First-principles data

When Ti3Mo2Cu5 (space group P3m1) is calculated with r²SCAN, the crystal density is 7.662 g/cm3, the average distance from each atom to its closest neighbor is 2.631 Å, the length of lattice vector a is 2.702 Å, the lattice parameter c is 22.38 Å and the mean bond length between the Mo site and its 12 nearest neighbours is 2.826 Å. We ran PBEsol on zinc-blende InAs (space group F-43m) (under uniaxial strain of -1% in the [001] direction) and found that its crystal density is 5.601 g/cm3, its average distance from each atom to its closest neighbor is 2.634 Å, its smallest first-neighbour distance of arsenic is 2.634 Å, its largest As–ligand distance in the first coordination shell is 2.634 Å and its mean transverse normal strain is 0.375 %. Experimentally, unstrained InAs (cubic, F-43m) has a density of 5.67 g/cm³ (298 K). We ran PBEsol on ScV2N2Cl (space group P-6m2) and found that its crystal density is 4.875 g/cm3, its average distance from each atom to its closest neighbor is 2.061 Å, its length of lattice vector a is 3.009 Å, its lattice parameter c is 9.137 Å and its mean bond length between the Cl site and its 2 nearest neighbours is 2.194 Å. When VB (space group Fm-3m) is calculated with PBE, the crystal density is 5.230 g/cm3, the average distance from each atom to its closest neighbor is 2.140 Å, the length of lattice vector a is 4.281 Å and the mean bond length between the B site and its 6 nearest neighbours is 2.140 Å. Experimentally, VB (Cmcm) has a density of 5.6 g/cm³ (specific gravity). We ran r²SCAN on Ta2SiGe (space group Immm) and found that its crystal density is 11.89 g/cm3, its average distance from each atom to its closest neighbor is 2.586 Å, its length of lattice vector a is 3.591 Å, its lattice constant b is 4.755 Å, its lattice parameter c is 7.570 Å and its mean bond length between the Ta site and its 12 nearest neighbours is 2.877 Å. When Sc2AlBN4 (space group Pm) is calculated with r²SCAN, the crystal density is 3.801 g/cm3, the average distance from each atom to its closest neighbor is 1.801 Å, the length of lattice vector a is 3.456 Å, the lattice constant b is 3.151 Å, the lattice parameter c is 7.369 Å and the conventional-cell β is 90.22 °. We ran PBEsol on InGa2N3 (space group C2221) and found that its crystal density is 6.499 g/cm3, its average distance from each atom to its closest neighbor is 1.985 Å, its length of lattice vector a is 4.678 Å, its lattice constant b is 13.89 Å, its lattice parameter c is 4.660 Å and its mean bond length between the N site and its 4 nearest neighbours is 2.020 Å. We ran rev-vdW-DF2 on CdSiAsI (space group P3m1) and found that its crystal density is 4.527 g/cm3, its average distance from each atom to its closest neighbor is 2.643 Å, its length of lattice vector a is 4.581 Å, its lattice parameter c is 13.82 Å and its mean bond length between the I site and its 3 nearest neighbours is 2.914 Å. When WC-type MoN is calculated with PBE, the crystal density is 8.954 g/cm3, the average distance from each atom to its closest neighbor is 2.188 Å, the length of lattice vector a is 2.873 Å, the lattice parameter c is 2.852 Å and the mean bond length between the Mo site and its 6 nearest neighbours is 2.188 Å. When it is measured, a = 2.87, c = 2.81 Å (Bh). When MoN (hexagonal) is measured, the density is 9.18 g/cm³ (theoretical (full) density). When Cu2CdO4 (space group Fd-3m) is calculated with LDA, the crystal density is 6.595 g/cm3, the average distance from each atom to its closest neighbor is 1.992 Å, the length of lattice vector a is 8.487 Å and the shortest interatomic distance involving Cu is 1.970 Å. When Cr3NiAs4 (space group P-3m1) is calculated with r²SCAN, the crystal density is 6.503 g/cm3, the average distance from each atom to its closest neighbor is 2.521 Å, the length of lattice vector a is 3.661 Å, the lattice parameter c is 11.31 Å and the mean bond length between the As site and its 6 nearest neighbours is 2.545 Å. When CsCl-type CsAu (under uniaxial strain of -2.4% in the [001] direction) is calculated with PBE, the crystal density is 6.640 g/cm3, the average distance from each atom to its closest neighbor is 3.771 Å, the smallest first-neighbour distance of gold is 3.771 Å, the largest Au–ligand distance in the first coordination shell is 3.771 Å and the mean transverse normal strain is 0.583 %. When unstrained CsAu (CsCl type, Pm-3m) is measured, the density is 7.065 g/cm³. When Hf4NbC5 (space group R-3m) is calculated with PBE, the crystal density is 11.70 g/cm3, the average distance from each atom to its closest neighbor is 2.298 Å, the length of lattice vector a is 3.264 Å, the lattice parameter c is 40.00 Å and the mean bond length between the Hf site and its 6 nearest neighbours is 2.318 Å. We ran r²SCAN on cubic perovskite KCdF3 (under 1.5 GPa) and found that its crystal density is 4.157 g/cm3, its average distance from each atom to its closest neighbor is 2.365 Å and its mean bond length between the Cd site and its 6 nearest neighbours is 2.184 Å. We ran PBEsol on W2NbCN2 (space group Pm) and found that its crystal density is 12.61 g/cm3, its average distance from each atom to its closest neighbor is 2.040 Å, its length of lattice vector a is 5.062 Å, its lattice constant b is 2.860 Å, its lattice parameter c is 5.207 Å and its conventional-cell β is 119.0 °. We ran PBE on Fe2Co2PdNi (space group P4/mmm) and found that its crystal density is 8.967 g/cm3, its average distance from each atom to its closest neighbor is 2.454 Å, its length of lattice vector a is 2.879 Å, its lattice parameter c is 8.817 Å and its mean bond length between the Pd site and its 14 nearest neighbours is 2.770 Å. We ran r²SCAN on TaCrN2 (space group Imm2) and found that its crystal density is 11.35 g/cm3, its average distance from each atom to its closest neighbor is 2.116 Å, its length of lattice vector a is 2.881 Å, its lattice constant b is 5.464 Å, its lattice parameter c is 4.850 Å and its mean bond length between the Cr site and its 6 nearest neighbours is 2.135 Å. We ran PBE+D3(BJ) on HfZrF8 (space group C222) and found that its crystal density is 5.561 g/cm3, its average distance from each atom to its closest neighbor is 2.123 Å, its length of lattice vector a is 4.998 Å, its lattice constant b is 10.11 Å, its lattice parameter c is 4.986 Å and its average first-shell bond length around the F site is 2.127 Å. We ran PBEsol on Al3Sn (space group I4/mmm) and found that its crystal density is 4.350 g/cm3, its average distance from each atom to its closest neighbor is 2.978 Å, its length of lattice vector a is 4.301 Å, its lattice parameter c is 8.239 Å and its mean bond length between the Al site and its 12 nearest neighbours is 2.999 Å. When pyrite CoS2 is calculated with PBEsol, the crystal density is 5.199 g/cm3, the length of lattice vector a is 5.397 Å and the mean bond length between the S site and its 3 nearest neighbours is 2.229 Å. Measurements on CoS2 (Pa-3) find a density of 4.8213 g/cm³ (300 K) and a = 5.53 Å (cP12). When Mg2AuGe (space group F-43m) is calculated with r²SCAN, the crystal density is 7.152 g/cm3, the average distance from each atom to its closest neighbor is 2.884 Å, the length of lattice vector a is 6.661 Å and the mean bond length between the Au site and its 8 nearest neighbours is 2.884 Å. When InBAs2 (space group R3m) is calculated with PBEsol, the crystal density is 5.602 g/cm3, the average distance from each atom to its closest neighbor is 2.224 Å, the length of lattice vector a is 3.798 Å, the lattice parameter c is 19.61 Å and the average first-shell bond length around the As site is 2.219 Å. When Na4SiCS6 (space group C2) is calculated with PBEsol, the crystal density is 2.088 g/cm3, the average distance from each atom to its closest neighbor is 2.203 Å, the length of lattice vector a is 11.08 Å, the lattice parameter c is 7.609 Å, the conventional-cell β is 110.0 ° and the average first-shell bond length around the Na site is 2.894 Å. When PdPtGaAl (space group P4mm) is calculated with PBEsol, the crystal density is 11.49 g/cm3, the average distance from each atom to its closest neighbor is 2.637 Å, the length of lattice vector a is 3.062 Å, the lattice parameter c is 6.137 Å and the mean bond length between the Pt site and its 8 nearest neighbours is 2.657 Å. We ran PBEsol on Ni4N (space group P-43m) (-1% isotropic strain within the (001) plane) and found that its crystal density is 8.022 g/cm3, its average distance from each atom to its closest neighbor is 1.733 Å, its smallest first-neighbour distance of nickel is 1.733 Å, its largest Ni–ligand distance in the first coordination shell is 1.733 Å and its lattice strain perpendicular to the (001) planes is 1.923 %. When Sr2ZrRuO6 (space group P4/mmm) (initial space group P4mm) is calculated with PBE, the crystal density is 5.693 g/cm3, the average distance from each atom to its closest neighbor is 2.174 Å, the length of lattice vector a is 4.079 Å, the lattice parameter c is 8.127 Å and the shortest interatomic distance involving Ru is 1.972 Å. We ran PBE on NbNiCuAl (space group P4mm) and found that its crystal density is 7.354 g/cm3, its average distance from each atom to its closest neighbor is 2.553 Å, its length of lattice vector a is 2.823 Å, its lattice parameter c is 6.862 Å and its mean bond length between the Nb site and its 14 nearest neighbours is 2.874 Å. We ran PBEsol on Cu3Se2 (space group P-421m) and found that its crystal density is 6.867 g/cm3, its average distance from each atom to its closest neighbor is 2.420 Å, its length of lattice vector a is 6.238 Å, its lattice parameter c is 4.333 Å and its average first-shell bond length around the Cu site is 2.514 Å. In the lab, it shows a density of 6.59 g/cm³ (umangite, calculated from unit cell, X-ray cell) and a = 6.402, c = 4.276 Å (umangite, tetragonal). When hcp Mg (space group P63/mmc) (hexagonal close-packed starting structure) is calculated with PBEsol, the crystal density is 1.794 g/cm3, the average distance from each atom to its closest neighbor is 3.158 Å, the length of lattice vector a is 3.180 Å, the lattice parameter c is 5.138 Å and the shortest interatomic distance involving Mg is 3.158 Å. Measurements on Mg (P63/mmc) find a density of 1.74 g/cm³ (cast) and a = 3.209, c = 5.211 Å (hcp). When AgBa3N (space group P63/mmc) is calculated with r²SCAN, the crystal density is 5.121 g/cm3, the average distance from each atom to its closest neighbor is 2.913 Å, the length of lattice vector a is 7.762 Å, the lattice parameter c is 6.637 Å and the mean bond length between the Ag site and its 12 nearest neighbours is 3.986 Å. When Ga2AlP3 (space group Imm2) is calculated with PBE, the crystal density is 3.439 g/cm3, the average distance from each atom to its closest neighbor is 2.382 Å, the length of lattice vector a is 3.897 Å, the lattice constant b is 11.68 Å, the lattice parameter c is 5.502 Å and the mean bond length between the P site and its 4 nearest neighbours is 2.384 Å. We ran LDA on CoAl2 (space group P-3m1) (alternating spin-up and spin-down (10-10) planes) and found that its crystal density is 4.811 g/cm3 and its average distance from each atom to its closest neighbor is 2.401 Å.